Calculated properties

* H_fcc/Ru(0001) at θ_H = 1, surface Ru atom (bonded to 2 H and 9 Ru, and to C of the adsorbate; 0.2 Å above the adsorbate-free surface's top heavy atom) beside reacted hexafluorobutadiene (turned into C4HF6 (with H from the slab, on Ru)), coverage = 0.99/nm2: r²SCAN+rVV10 (remark: other products may be lower) shortest bond length Ru-H 1.78 Å, longest bond length Ru-H 1.80 Å, shortest bond length Ru-Ru 2.62 Å, longest bond length Ru-Ru 2.81 Å, bond length Ru-C (to the adsorbate) 2.25 Å
* gas-phase negative ion formation via e⁻ + SO₂Cl → SOCl⁻ + O: r²SCAN-D4//ωB97X-D3(BJ) (remark: not checked against measurements; a ground state's spin is unsure) thermochemical threshold energy at 0 K 2.05 eV
* perovskite polymorph of SrTiO₃, (001) film clamped to the lattice of LaNiO3, space group I4cm, pseudocubic axes a ≤ b, single domain at 0 K and fixed strain: PBEsol (remark: the same calculation in r2SCAN+rVV10 missed its lab check; the cell is polar, so this may be a frozen ferroelectric's response; r2SCAN+rVV10 missed a lab check of how strain shifts anatase's soft mode; omits the quantum motion that keeps real SrTiO3 non-polar) polarization induced by 1 MV/cm (normal to the film, in the softer sense) 4.32 μC/cm², energy density stored at 1 MV/cm (normal to the film, in the softer sense) 2.26 J/cm³
* reaction Ti(CH2)* → Ti* + CH2* on Si-terminated C54-TiSi2(111): harmonic transition-state theory on optB88-vdW//rev-vdW-DF2 (remark: the same calculation in rev-vdW-DF2 missed its lab check on barriers; the saddle has no imaginary mode on a rigid slab) log10 of the forward rate constant in s⁻¹ (200 °C) 4.2, log10 of the forward rate constant in s⁻¹ (300 °C) 5.7, log10 of the forward rate constant in s⁻¹ (400 °C) 6.7, log10 of the backward rate constant in s⁻¹ (300 °C, per site at unit coverages) 8.4
* fcc-Cu(111)/rs-TiN(111)/fcc-Cu(111) with an N-terminated, 11-atomic-layer TiN film, stack listed bottom to top, 13:9:13 surface unit cells, maximum strain 1%, twist between close-packed rows of successive crystals 14° then 14°, leads aligned: RPBE (remark: the same calculation in r2SCAN missed its lab check; an idealized interface) work of adhesion (between the TiN and the upper Cu) 0.94 J/m²
* a-SiO₂ (4.1 OH/nm²), reaction [C2H3O2]* + HfCpCl3 → Cl* + [C2H3O2]Hf(C5H5)Cl2 (HfCpCl3 = trichloro(cyclopentadienyl)hafnium) at a full inhibitor layer of acetic acid (bound by AcOH + OH* → C2H3O2* + H2O; 3.4 per nm²), simulation cell cross-section 1.45 nm²: optB88-vdW//r²SCAN+rVV10 (remark: not checked against measurements; an unconfirmed saddle; one patch of a glass that a learned potential made; the slab has a lower form) transition-state energy (relative to the separated reactants) -0.01 eV, activation barrier (from the adsorbed state) 1.04 eV
* V_O defect in the interface region of a-HfO₂ on a-Al₂O₃, at a depth of 0.5 Å in amorphous HfO₂ from interface 2, with 1 Al and 3 Hf nearest neighbors: TASK (remark: one site in one model; not converged with the cell's size; the same calculation in HSE06 missed its lab check) transition level above valence band of amorphous HfO2 (0/-2) 3.62 eV
* Sn in place of one Rh atom 4.3 Å below the Rh(111) surface: rev-vdW-DF2 height of Sn above the clean surface's top atoms -4.32 Å, displacement of Sn from the lattice site 0.02 Å, distance from Sn to the nearest Rh 2.72 Å, Bader charge of Sn 0.85 e, largest displacement of a host atom 0.11 Å
* underdense amorphous InGaZnO₄ of density 4.75 g/cm³, O atom (bonded to 1 Ga and 2 Zn; 2.79 Å from the defect) at interstitial H (charge -1; as H on metal; nearest metals Ga at 1.6 Å, Zn at 2.4 Å, Ga at 3.3 Å, Zn at 3.4 Å and Zn at 3.5 Å): r2SCAN (remark: not checked against measurements; a learned potential made the glass; usually not the lowest form at this charge; without the cell's charged background, about 0.2 eV higher per unit of positive charge; with the core hole its sign may differ) initial-state O 1s binding-energy shift (relative to its element's mean in the defect-free film) -0.50 eV, initial-state O 1s binding-energy shift (relative to the same atom without the defect) -0.28 eV
* a-HfO₂ (6.7 OH/nm²), reaction O-[C3H9Si]* + Hf(NMe2)4 → O-Hf(NMe2)3* + [C3H9Si]NMe2 (Hf(NMe2)4 = tetrakis(dimethylamido)hafnium) at a full inhibitor layer of chlorotrimethylsilane (bound by SiMe3Cl + H* → SiC3H9* + HCl; 2.5 per nm²), simulation cell cross-section 1.19 nm²: r²SCAN+rVV10 (remark: not checked against measurements; an unconfirmed saddle; one patch of a glass that a learned potential made; other bonds change too) transition-state energy (relative to the separated reactants) 0.83 eV, activation barrier (from the adsorbed state) 1.74 eV
* gaseous AlCl(NEtMe)⁻, anion of: chloro(ethylmethylamido)aluminium: ωB97M-V//ωB97X-D3(BJ) ground-state spin multiplicity 1
* cyclo[CCCHCHCHCH] adsorbed on Si-terminated TiSi(210) (axes b < c < a): r²SCAN+rVV10//rev-vdW-DF2 (remark: the same calculation in rev-vdW-DF2 missed its lab check) formation energy (against CH4(g) and H2(g)) 7.68 eV
* hydrogen-terminated germanium (111) with one Ge-H bond per top-layer atom, etch step (*Ge)SiI3 + I2(g) → *GeI + SiI4(g) (I2 breaking the last Si-Ge back bond), supercell cross-section 1.25 nm²: transition-state theory on HSE06-D3(BJ)//r²SCAN+rVV10 with a ωB97M-V cluster correction (remark: r2SCAN+rVV10 missed its lab check on barriers; a lower path may exist) log10 of the rate of crossing the barrier in s⁻¹ (from the gas at 1 Torr, per free site, 25 °C) -25.5, log10 of the rate of crossing the barrier in s⁻¹ (from the gas at 1 Torr, per free site, 250 °C) -13.7, log10 of the rate of crossing the barrier in s⁻¹ (from the gas at 1 Torr, per free site, 600 °C) -7.3, log10 of the rate constant of crossing the barrier in s⁻¹ (from the adsorbed state, 25 °C) -23.8, log10 of the rate constant of crossing the barrier in s⁻¹ (from the adsorbed state, 250 °C) -8.2, log10 of the rate constant of crossing the barrier in s⁻¹ (from the adsorbed state, 600 °C) 0.1
* free pair of neutral germanium and cadmium atoms, for the lowest-energy unrestricted determinant found: scalar-relativistic r²SCAN net number of unpaired spins (0.3 Å apart) 2, net number of unpaired spins (0.4 Å apart) 0.00, net number of unpaired spins (0.45 Å apart) 0.00, net number of unpaired spins (0.5 Å apart) 0.00, net number of unpaired spins (0.6 Å apart) 0.00, net number of unpaired spins (0.7 Å apart) 0.00
* the aqueous reaction H2O2 + SiH(OH)2(GeH3) → H2O + Si(OH)3(GeH3), undissociated molecules at 1 mol/L in pure water, no explicit solvent: r²SCAN-D4/SMD//B3LYP-D4 (remark: checked against only a few measurements) Gibbs energy of reaction at 25 °C -445.9 kJ/mol
* surface reaction CH₂NCH₂* → CH₂NCH* + H* on the Ni-terminated δ-Ni₂Si(100) surface (axes b < a < c): harmonic transition-state theory on optB88-vdW//rev-vdW-DF2 (remark: the same calculation in rev-vdW-DF2 missed its lab check on barriers) log10 of the forward rate constant in s⁻¹ (200 °C) 4.9, log10 of the forward rate constant in s⁻¹ (300 °C) 6.4, log10 of the forward rate constant in s⁻¹ (400 °C) 7.4, log10 of the backward rate constant in s⁻¹ (300 °C, per site at unit coverages) 8.1